tetragonal SrTiO3 (I4/mcm), Mo on Ti's site, net spin 1 μB at charge +1 and 2 μB at charge 0 / r²SCAN + one-dimensional multiphonon theory with HSE06 coupling (remark: the carrier changes its orbital on the way; depends on the cell's size; may include a distortion of the host itself; such values missed their lab check badly, and real capture can be far faster) / electron capture cross section by direct multiphonon emission at 300 K for the defect in charge state +1: 4.8e-15 cm²
InGaZnO4 (P2/m), Sn_{In}–Zn_{Ga} center, cations ordered, In site, first shell of 6 O with mean distance 2.19 Å, m_tot = 1 μB at q = +1 and 0 μB at q = 0 / DD-r²SCAN + one-dimensional multiphonon theory with HSE06 coupling (remark: the carrier changes its orbital on the way; other routes probably dominate; such values missed their lab check badly, and real capture can be far faster) / electron capture cross section by direct multiphonon emission at 300 K for the defect in charge state +1: 4.3e-24 cm²
zinc-blende GaAs (F-43m), vacancy of As next to interstitial H, net spin 0 μB at charge 0 and 1 μB at charge -1, in a metastable form at charge 0 and -1 / DD-r²SCAN + one-dimensional multiphonon theory with HSE06 coupling (remark: one charge is never the lowest (negative U); such values missed their lab check badly, and real capture can be far faster) / electron capture cross section by direct multiphonon emission at 300 K for the defect in charge state 0: 7e-16 cm²
4H-SiC (P6_3mc), Ge_{Si}–Vac_{C} center, hk configuration, Si(h) and C(k) sites, total magnetic moment 0 μ_B for q = +2 and 1 μ_B for q = +1 / HISS + one-dimensional multiphonon theory with HSE06 coupling (remark: the carrier changes its orbital on the way; from an extrapolated curve; other routes probably dominate; such values missed their lab check badly, and real capture can be far faster) / electron capture cross section by direct multiphonon emission at 300 K for the defect in charge state +2: 1.3e-20 cm²
α-quartz SiO2, F_{O}–S_{O} center, M_tot = 1 μ_B at q = 0, M_tot = 0 μ_B at q = -1, metastable state at q = 0 / r²SCAN + one-dimensional multiphonon theory with HSE06 coupling (remark: it has rearranged away from the named sites; one charge is never the lowest (negative U); one vibration describes it poorly; such values missed their lab check badly, and real capture can be far faster) / electron capture cross section by direct multiphonon emission at 300 K for the defect in charge state 0: 3.8e-14 cm²
zinc-blende InP, Nb_{In}, spin-polarized, total moment 1 μB at charge state +1 and 2 μB at charge state 0 / DD-r²SCAN + one-dimensional multiphonon theory with HSE06 coupling (remark: from an extrapolated curve; other routes probably dominate; such values missed their lab check badly, and real capture can be far faster) / hole-capture cross section of the 0 charge state at 300 K, direct multiphonon process: 7.3e-23 cm²
bixbyite In2O3, Ca_{In}, In site with O coordination number 6 and average bond distance 2.18 Å, supercell moment 1 μB for charge 0, 0 μB for charge -1 / HISS + one-dimensional multiphonon theory with HSE06 coupling (remark: the same atoms are lower as another defect; the host also self-traps holes; from an extrapolated curve; near or past the s-wave limit, so it only shows fast capture; such values missed their lab check badly, and real capture can be far faster) / hole-capture cross section of the -1 charge state at 300 K, direct multiphonon process: 2.3e-13 cm²
diamond cubic Si (Fd-3m), Pt on Si's site next to interstitial C, net spin 1 μB at charge +1 and 0 μB at charge 0, in a metastable form at charge 0 / HISS + one-dimensional multiphonon theory with HSE06 coupling (remark: the same atoms are lower as another defect; a lower electronic state was found; other routes probably dominate; such values missed their lab check badly, and real capture can be far faster) / hole-capture cross section of the 0 charge state at 300 K, direct multiphonon process: 8e-22 cm²
wurtzite ZnO (P6_3mc), Ru_{Zn}, M_tot = 4 μ_B at q = +2, M_tot = 5 μ_B at q = +1, metastable state at q = +2 / DD-r²SCAN + one-dimensional multiphonon theory with HSE06 coupling (remark: a lower electronic state was found; one vibration describes it poorly; other routes probably dominate; such values missed their lab check badly, and real capture can be far faster) / hole-capture cross section of the +1 charge state at 300 K, direct multiphonon process: 2.8e-22 cm²
theta-Al2O3 (C2/m), N on O's site, on the O site with 4 Al neighbours at a mean 1.93 Å, net spin 1 μB at charge 0 and 0 μB at charge -1, in a metastable form at charge 0 / HISS + one-dimensional multiphonon theory with HSE06 coupling (remark: from an extrapolated curve; near or past the s-wave limit, so it only shows fast capture; such values missed their lab check badly, and real capture can be far faster) / hole-capture cross section of the -1 charge state at 300 K, direct multiphonon process: 1.3e-14 cm²
hexagonal La2O3 (P-3m1), Sb_{La}, M_tot = 0 μ_B at q = +2, M_tot = 1 μ_B at q = +1, metastable state at q = +2 / r²SCAN + one-dimensional multiphonon theory with HSE06 coupling (remark: one charge is never the lowest (negative U); from an extrapolated curve; other routes probably dominate; such values missed their lab check badly, and real capture can be far faster) / electron capture cross section by direct multiphonon emission at 300 K for the defect in charge state +2: 3.7e-20 cm²
sinoite (Si2N2O), O_{N}, M_tot = 0 μ_B at q = -1, M_tot = 1 μ_B at q = -2, metastable state at q = -1 / HSE06 + one-dimensional multiphonon theory (remark: one charge is never the lowest (negative U); such values missed their lab check badly, and real capture can be far faster) / electron capture cross section by direct multiphonon emission at 300 K for the defect in charge state -1: 4.7e-22 cm² / electron capture cross section by direct multiphonon emission at 450 K for the defect in charge state -1: 2.3e-20 cm² / C_n (300 K, direct multiphonon capture, defect charge q = -1 before capture): 8.2e-15 cm³/s / activation energy of the electron capture cross-section near 300 K, charge state -1: 0.28 eV
rutile (TiO2), Re_{Ti}, spin-polarized, total moment 0 μB at charge state +3 and 1 μB at charge state +2 / HISS + one-dimensional multiphonon theory with HSE06 coupling (remark: depends on the cell's size; from an extrapolated curve; other routes probably dominate; such values missed their lab check badly, and real capture can be far faster) / electron capture cross section by direct multiphonon emission at 300 K for the defect in charge state +3: 5e-18 cm²
HfZrO4 (Pc), S_{O}, O site, CN = 2 Hf + 2 Zr, ⟨d⟩ = 2.19 Å, M = 1 μB (q = +5) and 0 μB (q = +4), metastable geometry for q = +4 / r²SCAN + one-dimensional multiphonon theory with HSE06 coupling (remark: it has rearranged away from the named sites; one charge is never the lowest (negative U); an unsure charge correction; one vibration describes it poorly; a lower structure may be missing; from an extrapolated curve; other routes probably dominate; such values missed their lab check badly, and real capture can be far faster) / electron capture cross section by direct multiphonon emission at 300 K for the defect in charge state +5: 1.3e-23 cm²
monoclinic HfO2, Nb_{Hf}–Si_{Hf} center, spin-polarized, total moment 1 μB at charge state -2 and 2 μB at charge state -3 / HSE06 + one-dimensional multiphonon theory (remark: may be a broken-symmetry spin state; the pair isn't bound at some charges; the carrier changes its orbital on the way; such values missed their lab check badly, and real capture can be far faster) / electron capture cross section by direct multiphonon emission at 300 K for the defect in charge state -2: 4.7e-19 cm² / electron capture cross section by direct multiphonon emission at 150 K for the defect in charge state -2: 2.1e-20 cm² / electron capture cross section by direct multiphonon emission at 450 K for the defect in charge state -2: 2.3e-18 cm² / C_n (300 K, direct multiphonon capture, defect charge q = -2 before capture): 4.4e-12 cm³/s / activation energy of the electron capture cross-section near 300 K, charge state -2: 0.11 eV
zinc-blende GaP, Pd_{Ga}, spin-polarized, total moment 2 μB at charge state +1 and 3 μB at charge state 0 / HISS + one-dimensional multiphonon theory with HSE06 coupling (remark: the spin is unsure; from an extrapolated curve; such values missed their lab check badly, and real capture can be far faster) / hole-capture cross section of the 0 charge state at 300 K, direct multiphonon process: 3.6e-14 cm²
wurtzite GaN, O_{N}–H_{i} center, M_tot = 0 μ_B at q = +2, M_tot = 1 μ_B at q = +1, metastable state at q = +2 / r²SCAN + one-dimensional multiphonon theory with HSE06 coupling (remark: one charge is never the lowest (negative U); the pair isn't bound at some charges; from an extrapolated curve; such values missed their lab check badly, and real capture can be far faster) / electron capture cross section by direct multiphonon emission at 300 K for the defect in charge state +2: 5.3e-15 cm²
monoclinic ZrO2, C_{i}, M_tot = 1 μ_B at q = +3, M_tot = 0 μ_B at q = +2, metastable state at q = +2 / HSE06 + one-dimensional multiphonon theory (remark: one charge is never the lowest (negative U); the host also self-traps holes; the repulsion is overstated; such values missed their lab check badly, and real capture can be far faster) / hole-capture cross section of the +2 charge state at 300 K, direct multiphonon process: 4.9e-20 cm² / hole-capture cross section of the +2 charge state at 150 K, direct multiphonon process: 1.4e-21 cm² / hole-capture cross section of the +2 charge state at 450 K, direct multiphonon process: 3.2e-19 cm² / hole capture coefficient C_p at 300 K by direct multiphonon capture, initial charge state +2: 3.1e-13 cm³/s / thermal activation energy of σ_p near 300 K, hole capture by the defect in charge state +2: 0.13 eV
monoclinic Ga2O3, Co_{Ga}, 6-fold O-coordinated Ga site, mean distance 2.00 Å, total magnetic moment 0 μB for q = 0 and 1 μB for q = -1, metastable configuration for q = -1 / DD-r²SCAN + one-dimensional multiphonon theory with HSE06 coupling (remark: the spin is unsure; a lower electronic state was found; a real capture probably passes through an excited state; the host also self-traps holes; other routes probably dominate; such values missed their lab check badly, and real capture can be far faster) / hole-capture cross section of the -1 charge state at 300 K, direct multiphonon process: 4.4e-22 cm²
tungstenite (WS2) (P6_3/mmc), C_{S}, spin-polarized, total moment 0 μB at charge state 0 and 1 μB at charge state -1 / r²SCAN + one-dimensional multiphonon theory with HSE06 coupling (remark: other routes probably dominate; such values missed their lab check badly, and real capture can be far faster) / hole-capture cross section of the -1 charge state at 300 K, direct multiphonon process: 7.9e-16 cm²
tetragonal GeO2, Tc_{Ge}, spin-polarized, total moment 1 μB at charge state +2 and 2 μB at charge state +1 / DD-r²SCAN + one-dimensional multiphonon theory with HSE06 coupling (remark: such values missed their lab check badly, and real capture can be far faster) / hole-capture cross section of the +1 charge state at 300 K, direct multiphonon process: 1.6e-18 cm²
C (Fd-3m), Ge_{C}–Mg_{C} center, spin-polarized, total moment 1 μB at charge state +1 and 0 μB at charge state 0 / DD-r²SCAN + one-dimensional multiphonon theory with HSE06 coupling (remark: it has rearranged away from the named sites; from an extrapolated curve; other routes probably dominate; depends on where the coupling is taken; such values missed their lab check badly, and real capture can be far faster) / hole-capture cross section of the 0 charge state at 300 K, direct multiphonon process: 2.6e-17 cm²
alpha-Ge, B_{Ge}–N_{Ge} center, spin-polarized, total moment 2 μB at charge state -2 and 1 μB at charge state -3 / HISS + one-dimensional multiphonon theory with HSE06 coupling (remark: one charge is never the lowest (negative U); the spin is unsure; it has rearranged away from the named sites; the pair isn't bound at some charges; such values missed their lab check badly, and real capture can be far faster) / electron capture cross section by direct multiphonon emission at 300 K for the defect in charge state -2: 3e-16 cm²
α-BeO, Vac_{O}, spin-polarized, total moment 0 μB at charge state -2 and 1 μB at charge state -3 / DD-r²SCAN + one-dimensional multiphonon theory with HSE06 coupling (remark: a lower electronic state was found; one charge is never the lowest (negative U); one vibration describes it poorly; the repulsion is overstated; such values missed their lab check badly, and real capture can be far faster) / electron capture cross section by direct multiphonon emission at 300 K for the defect in charge state -2: 3.4e-21 cm²